HfO2 in Pca21, N on O's site, in its lowest form at each charge by DD-r2SCAN (remark: not checked against measurements) => minimum eigenvalue of the elastic dipole tensor P(q = -1), electron chemical potential at the VBM (positive for a defect that expands the host) 1.1 eV, middle of the three eigenvalues of the elastic dipole P, charge state q = -1, Fermi level pinned at the VBM, P > 0 for expansion 5.7 eV, largest elastic dipole eigenvalue at charge -1, Fermi energy at the valence-band maximum (positive if the lattice expands) 6.2 eV
loss of one Br atom from adsorbed Ti(NH)Br3 to the N/Ti-terminated TiN(100) surface, leaving Ti(NH)Br2* and Br* by rev-vdW-DF2 (remark: this method missed its lab check) => activation energy (E_a) relative to the adsorbed reactant state 0.65 eV
Si-Br bond breaking in SiH3-Br (etch species: HF2⁻, solvent: water), extra explicit waters: 3, etchant: 1 M, mechanism: associative by PBE0-D3(BJ)/SMD//B3LYP-D4 (remark: this method missed its lab check) => free energy of the pre-reaction complex with respect to the isolated reactants at 25 °C 29.7 kJ/mol, Gibbs energy of the addition intermediate at 25 °C measured from the isolated reactants -20.2 kJ/mol, ΔG of the product complex vs. separated reactants (25 °C) -42.9 kJ/mol
the aqueous reaction HCl + Ga(OH)2(AsH2)(H2O) → AsH3 + GaCl(OH)2(H2O), undissociated molecules at 1 mol/L in pure water, no explicit solvent by ωB97M-V/SMD//B3LYP-D4 (remark: checked against only a few measurements) => free-energy change ΔG from reactants to products at 25 °C -68.0 kJ/mol, E_el(products) − E_el(reactants) -67.6 kJ/mol
single gas-phase pair of neutral Al and As atoms, lowest-lying state found, measured from the free-atom dissociation limit by scalar-relativistic LDA (remark: not checked against measurements) => interatomic potential at 1.1 Å 43.65 eV, interatomic potential at 1.2 Å 28.77 eV, interatomic potential at 1.3 Å 18.59 eV, interatomic potential at 1.4 Å 11.44 eV, interatomic potential at 1.5 Å 6.430 eV, interatomic potential at 1.6 Å 2.967 eV
Mo2 cluster adsorbed on graphene, lowest-energy structure found, unreacted with the surface by rev-vdW-DF2 (remark: the same calculation in r2SCAN+rVV10 missed its lab check) => E_b = [n E_adatom/slab − E_cluster/slab − (n − 1) E_slab]/n 2.08 eV, energy to remove one atom from the cluster as an isolated adatom 4.17 eV, excess energy per atom relative to the bulk metal 4.29 eV, cluster binding energy per atom with respect to atoms in vacuum (> 0 if bound) 2.47 eV
the reaction Al(acac)Cl* → AlCl* + acac* on Al/Ni-terminated NiAl(110), acac: acetylacetonate by rev-vdW-DF2 => d(Al–O) at the transition state for the bond being cleaved 2.42 angstrom, rigid-slab imaginary frequency at the first-order saddle point, given as a positive number 165 cm^-1, net charge on the adsorbate at the saddle point (Bader partitioning) -0.40 e, zero-point energy correction to the forward activation energy -0.06 eV
wurtzite gallium nitride, In(Ga) center, neutral charge state, defect density 1×10²⁰ cm⁻³ by r2SCAN + T-matrix and Boltzmann transport (remark: this method missed its lab check) => mean phonon-defect scattering rate at 1 THz (force-constant perturbation only) 0.014 ns⁻¹, mean phonon-defect scattering rate at 1.5 THz (force-constant perturbation only) 0.075 ns⁻¹, mean phonon-defect scattering rate at 2 THz (force-constant perturbation only) 0.27 ns⁻¹, mean phonon-defect scattering rate at 3 THz (force-constant perturbation only) 2.3 ns⁻¹, mean phonon-defect scattering rate at 4 THz (force-constant perturbation only) 25 ns⁻¹, mean phonon-defect scattering rate at 6 THz (force-constant perturbation only) 12 ns⁻¹
amorphous InZnO_x (In/Zn = 1/3), Zn atom (bonded to 3 O; to 4 O without the defect; 1.34 Å from the defect) at an O vacancy holding one H (charge -1; as H on metal; the missing O was bonded to 4 Zn; nearest metals Zn at 1.3 Å, Zn at 1.7 Å, Zn at 1.7 Å, Zn at 2.8 Å and In at 3.3 Å) by LAK on r2SCAN geometries (remark: such values missed their lab check; a learned potential made the glass; it may ionize in a larger cell; metals trap two of the electrons, and in HSE06 such forms are almost never as stable as charge +1; includes a lasting rearrangement of the glass) => ⁶⁷Zn quadrupolar coupling constant C_Q 31.8 MHz
amorphous In-Ga-Zn-O (In:Ga:Zn = 10:1:1), O atom (of a hydroxyl; neighbours Zn at 1.97 Å (which has 4 O), In at 2.28 Å (6 O), In at 2.45 Å (6 O); H at 0.992 Å; 0.99 Å from the defect) at interstitial H (charge -1; as a hydroxyl; nearest metals In at 2.6 Å, Zn at 2.6 Å, In at 2.7 Å, In at 2.8 Å and Zn at 2.9 Å) by DFT-r2SCAN (remark: not checked against measurements; a learned potential made the glass; it may ionize in a larger cell; metals trap two of the electrons, and in HSE06 such forms are almost never as stable as charge +1; without the cell's charged background, about 0.2 eV higher per unit of positive charge; with the core hole its sign may differ) => initial-state O 1s core-level binding energy shift relative to the O average in the defect-free film 0.80 eV, initial-state O 1s core-level shift (CLS) from the same atom's binding energy in the pristine structure 0.48 eV
GaAs(100)-(2×2), ending in As dimers with one H each, band of the As-H stretch of AsH bonded to As and two Ga (4 modes per cell), computational cell 1.3 nm² in area by rev-vdW-DF2 => average bond length for the stretching mode 1.530 angstrom
amorphous GaZnO_x (Ga/Zn = 1/1), O atom (bonded to 1 Ga and 3 Zn; 2.91 Å from the defect) at an O vacancy (charge +2; the missing O was bonded to 2 Ga and 2 Zn; nearest metals Ga at 1.8 Å, Ga at 2.4 Å, Zn at 2.5 Å, Zn at 2.8 Å and Zn at 2.8 Å) by DFT-r2SCAN (remark: not checked against measurements; a learned potential made the glass; includes a lasting rearrangement of the glass; without the cell's charged background, about 0.2 eV higher per unit of positive charge; with the core hole its sign may differ) => initial-state O 1s core-level binding energy shift relative to the O average in the defect-free film 0.33 eV, initial-state O 1s core-level shift (CLS) from the same atom's binding energy in the pristine structure 0.13 eV
an isolated pair of neutral H and Os atoms, lowest electronic state found, positive if the Os end is positive by scalar-relativistic r2SCAN => dipole moment at R = 1.3 Å 1.09 D
the reaction CCCC* → 2 C2* on Ir(211) by rev-vdW-DF2 => C–C separation in the transition state of the bond undergoing scission 2.03 angstrom, rigid-slab imaginary frequency at the first-order saddle point, given as a positive number 578 cm^-1, net charge on the adsorbate at the saddle point (Bader partitioning) -1.18 e, zero-point energy correction to the forward activation energy -0.06 eV
equilibrium in water between reactants [Sb(OH)4]⁻ + H3PO4 and products [Sb(HPO4)(OH)2(H2O)]⁻ + H2O, ligand, in any protonation state: phosphate by ωB97M-V/SMD//B3LYP-D4 with no outer waters (remark: not checked against measurements, and ωB97M-V/SMD's mean absolute error on binding constants is 8.1 log units) => log K_eq at 25 °C 14.6, Δ_rG° at 25 °C -83.5 kJ/mol
reaction Ru(CH2CHCH2)(CH2CCH2)(cod)* → Ru(CH2CHCH2)(cod)* + CH2CCH2* on Ru(0001), cod: 1,5-cyclooctadiene by optB88-vdW//rev-vdW-DF2 (remark: the same calculation in rev-vdW-DF2 missed its lab check; a bond is so stretched that an adsorbate may be little more than its pieces; the barrier may be far too high, as the path may not begin at the reactant's lowest pose) => activation energy (E_a) relative to the adsorbed reactant state 0.32 eV
Sn-doped CaTiO3 perovskite (3 Sn replacing Ti per 8 f.u.), one SQS supercell relaxed to zero stress, P1 symmetry, a_pc ≤ b_pc ≤ c_pc, monodomain, fixed-strain response at T = 0 K by DFT (LDA) (remark: the same calculation in r2SCAN+rVV10 missed its lab check; seems to include a switch that may be irreversible; the cell is polar, so this may be a frozen ferroelectric's response; r2SCAN+rVV10 overestimates undoped CaTiO3's permittivity) => relative permittivity ε_r in the b direction from the D–E chord between ±1 MV/cm 106, electric-field-induced polarisation at 1 MV/cm along the stiffer of +b and −b 6.50 μC/cm², dielectric energy density at 1 MV/cm applied in the less easily polarised sense of the b axis 2.78 J/cm³, P_ind along b at 1 MV/cm (softer field polarity) 12.02 μC/cm², stored energy density at 1 MV/cm along the b axis for the softer field polarity 3.56 J/cm³
intermediate in the aqueous cleavage of the Si-O bond of Si(OH)2F-OSiH3 (a cluster model of SiO2) by HF2⁻ with NH4⁺, 3 further explicit waters, etchant at 1 mol/L, its parts already together, associative path; at this point: adduct by B3LYP-D4/C-PCM => Si–O_LG distance (LG: leaving group) 1.659 angstrom
SnH + O channel of gas-phase Sn(O)H dissociation by B2GP-PLYP-D3(BJ)//ωB97X-D3(BJ) (remark: not checked against measurements) => 0 K bond dissociation energy 3.42 eV
phosphosilicate glass with one P to eight Si (modelled as Si32P4O74), reaction Si-O + H2 → Si-H + H-O of one molecule with one Si-O bond, at one 1.62 Å bond picked as typical, with the attacked Si bonded to 4 O, and the leaving O to 2 Si at an angle of 137° to the bond, in the product by r2SCAN+rVV10 (remark: the glass is a bond-switching model) => distance of the departing oxygen atom from the attacked silicon atom 3.23 angstrom, separation between the Si under attack and the incoming molecule's attacking H 1.44 angstrom, interatomic distance between the reacting molecule's attacking H and the migrating H 2.53 angstrom, leaving O–transferred H separation 0.99 angstrom
gaseous Zr(CH2Ph)Cl3, name: (benzyl)trichlorozirconium by ωB97X-D3(BJ) => center–ligand internuclear distance R(Zr–C) 2.230 angstrom, length of the shortest bond between central Zr and ligand Cl 2.328 angstrom, longest center-to-ligand Zr–Cl distance 2.366 angstrom, minimum C-Zr-Cl angle 101 deg, largest carbon–zirconium–chlorine bond angle 129 deg, narrowest Cl–Zr–Cl angle 106 deg
180° polarization domain wall on (11-20) in wurtzite-structure AgI, armchair IDB by HSE06 on r2SCAN+rVV10 geometries (remark: not checked against measurements; small changes of the gap are unreliable) => calculated band gap (of a single domain, on the supercell's k-mesh) 2.53 eV, calculated band gap (with the walls, on the supercell's k-mesh) 2.46 eV, valence band maximum referenced to the monodomain VBM -0.02 eV, conduction-band edge shift relative to a single domain -0.09 eV
single gas-phase pair of neutral Mg and Ir atoms, lowest-energy electronic solution found, interaction potential in units of the bare nucleus–nucleus Coulomb energy by scalar-relativistic r2SCAN (remark: not checked against measurements) => Coulomb screening factor for atoms 0.25 Å apart 0.164, Coulomb screening factor for atoms 0.3 Å apart 0.126, Coulomb screening factor for atoms 0.35 Å apart 0.0983, Coulomb screening factor for atoms 0.4 Å apart 0.0784, Coulomb screening factor for atoms 0.45 Å apart 0.0630, Coulomb screening factor for atoms 0.5 Å apart 0.0507
amorphous InGaZnO4 with a low mass density of 5.24 g cm⁻³, O atom (bonded to 1 In, 1 Ga and 1 Zn; 2.75 Å from the defect) at an O vacancy holding one H (charge -1; as H on metal; the missing O was bonded to 1 In, 1 Ga and 1 Zn; nearest metals Ga at 1.8 Å, Zn at 2.1 Å, In at 2.3 Å, Zn at 2.9 Å and Zn at 3.2 Å) by DFT-r2SCAN (remark: such values missed their lab check; a learned potential made the glass; it may ionize in a larger cell; metals trap two of the electrons, and in HSE06 such forms are almost never as stable as charge +1) => ¹⁷O quadrupole coupling C_Q (eQV_zz/h) 5.00 MHz, electric-field-gradient (EFG) asymmetry η 0.40